First-principles data

[DFT-PBEsol] Cu-Al compound CuAl₆ (I4/mmm), (1 0 1) surface plane, 8.4 Å thick film: density of electronic states g(E) within roughly 0.2 eV on either side of the Fermi level = 0.403 states/eV per atom